{"compound": "θ-CuAl2 symmetric tilt grain boundary (101)[010] with substitutional Co on Al sites", "system": "solute concentration per unit boundary area: 1.08 nm⁻²", "method": "r2SCAN + Landauer transport", "remark": "this method missed its lab check on pure metals' clean boundaries; a lower structure of the clean boundary exists; what a magnetic solute adds depends strongly on the functional; the functionals differ on the solute's moment; may not be converged", "specific resistance of one spin channel alone (spin up) [fΩ m²]": 1.39, "specific resistance of one spin channel alone (spin down) [fΩ m²]": 1.54}
{"compound": "substitutional Co on Al sites at the Σ3 (111)[1-10] STGB in CsCl-structured RuAl", "system": "solute concentration per unit boundary area: 6.49 nm⁻²", "method": "LDA + Landauer transport", "remark": "the same calculation in r2SCAN missed its lab check on pure metals' clean boundaries; what a magnetic solute adds depends strongly on the functional; may not be converged; its magnetic state is unsure", "specific resistance of one spin channel alone (spin up) [fΩ m²]": 5.16, "specific resistance of one spin channel alone (spin down) [fΩ m²]": 3.65}